Simulation summary

1. tetragonal Pb6CdS7 (space group I4/mmm): DFT-PBEsol hole effective mass (harmonic mean over directions) 0.181 mₑ
2. C2H12Ga2N2 (space group P21/c), at 2 GPa: vdW-DF-cx (remark: doubtful) hole effective mass (harmonic mean over directions) 1.775 mₑ
3. cubic K2NaNF6 (space group Fm-3m): DFT-PBEsol (remark: doubtful) hole effective mass (harmonic mean over directions) 6.433 mₑ
4. CdBiI (space group P21/m): r2SCAN+D3(BJ) hole effective mass (harmonic mean over directions) 0.525 mₑ, G_VRH 9.52 GPa, polycrystalline Young's modulus (Hill) 24.25 GPa, polycrystalline Poisson's ratio ν (Hill average) 0.274
5. C8H6N2S6 (space group P21/c): TASK hole effective mass (harmonic mean over directions) 1.270 mₑ
6. monoclinic CsSbF4 (space group C2), same cell size and shape as CsAsF4: DFT-PBEsol (remark: doubtful) hole effective mass (harmonic mean over directions) 5.470 mₑ
7. Na2PdCl6 (space group R-3): rev-vdW-DF2 (remark: doubtful) hole effective mass (harmonic mean over directions) 1.401 mₑ
8. triclinic C16H12O2Se9 (space group P-1), same cell size and shape as C16H12O2S9: vdW-DF3-opt2 (remark: doubtful: the cell isn't fully relaxed) hole effective mass (harmonic mean over directions) 1.538 mₑ
9. tetragonal La3Ta2N5O2 (space group I4/mmm): EV93 (remark: doubtful) hole effective mass (harmonic mean over directions) 0.291 mₑ
10. orpiment (As2S3), uniaxial strain ε = -2.4% along [001]: r2SCAN+D3(BJ) hole effective mass (harmonic mean over directions) 1.232 mₑ, strain energy Es 3.737 meV per atom, tension-positive uniaxial stress -2.067 GPa
11. tetragonal CsNa2SbSe4 (space group I-42m): mBEEF hole effective mass (harmonic mean over directions) 3.525 mₑ
12. C6H14F2N2O10Sn2 (space group P-1): DFT-HSE06 (remark: doubtful) hole effective mass (harmonic mean over directions) 2.515 mₑ
13. C12H12F12 (space group P-1): r2SCAN+rVV10 (remark: doubtful) hole effective mass (harmonic mean over directions) 5.548 mₑ
14. triclinic C6H16O4P2 (space group P-1), external pressure of 8 GPa: optPBE-vdW hole effective mass (harmonic mean over directions) 1.322 mₑ
15. orthorhombic PbSnS2 (space group Amm2): r2SCAN+rVV10 hole effective mass (harmonic mean over directions) 0.213 mₑ
16. triclinic C16H11ClO (space group P1), +0.5% (001) biaxial strain: r2SCAN+D3(BJ)-ATM hole effective mass (harmonic mean over directions) 2.780 mₑ
17. orthorhombic Al5As4Sb (space group Imm2): vdW-DF-cx hole effective mass (harmonic mean over directions) 0.338 mₑ
18. tetragonal Na2AlH5 (space group P4/mmm), ε_biax = +3.6% in the (110) plane, all other strains zero: DFT-r2SCAN hole effective mass (harmonic mean over directions) 1.007 mₑ, median of the optical transition energies 7.424 eV, strain energy Es 5.856 meV per atom, mean in-plane normal stress in the tension-positive convention 2.171 GPa
19. tetragonal ScAgOSe (space group P4/nmm): HLE17 (remark: doubtful) hole effective mass (harmonic mean over directions) 0.676 mₑ
20. monoclinic HfZrGe2O8 (space group Cm): r2SCAN+rVV10 hole effective mass (harmonic mean over directions) 2.389 mₑ
21. C2P2O6S2 (space group C2/c), at 6 GPa: DFT (LDA) (remark: doubtful) hole effective mass (harmonic mean over directions) 0.993 mₑ
22. triclinic C17H22B10 (space group P-1), external pressure of 1 GPa: rVV10 (remark: doubtful) hole effective mass (harmonic mean over directions) 3.335 mₑ
23. triclinic C2H7N3O2 (space group P-1), external pressure of 4 GPa: r2SCAN+rVV10 hole effective mass (harmonic mean over directions) 2.619 mₑ
24. MgPbZn2Se2S2 (space group Cm): DFT-PBEsol hole effective mass (harmonic mean over directions) 0.640 mₑ, G_VRH 13.76 GPa, polycrystalline Young's modulus (Hill) 37.94 GPa, polycrystalline Poisson's ratio ν (Hill average) 0.379, vL (polycrystal) 3.628 km s⁻¹
25. orthorhombic Mg4SSe3 (space group Pmm2): GLLB-SC (remark: doubtful) hole effective mass (harmonic mean over directions) 1.017 mₑ
26. trigonal Mg3Cd2ZnSe6 (space group P3m1): MGGAC hole effective mass (harmonic mean over directions) 0.597 mₑ
27. NaIn2Br3 (space group Immm): LAK hole effective mass (harmonic mean over directions) 0.668 mₑ
28. rhombohedral Ca2ScBiO6 (space group R-3): WC hole effective mass (harmonic mean over directions) 1.492 mₑ
29. C10H8ClNO2S (space group P-1): DFT-r2SCAN (remark: doubtful) hole effective mass (harmonic mean over directions) 5.944 mₑ
30. triclinic C6H6In2F2O4 (space group P-1), external pressure of 1 GPa: HSE06+D3 (remark: doubtful) hole effective mass (harmonic mean over directions) 1.422 mₑ
31. rhombohedral CdPbSSe (space group R3m): DFT (LDA) hole effective mass (harmonic mean over directions) 0.637 mₑ
32. Li4HF3 (space group Pm-3m), -1.5% uniaxial strain along [111]: DFT-HSE06 (remark: doubtful: the differences between the cells may be largely numerical noise or rounding) hole effective mass (harmonic mean over directions) 2.060 mₑ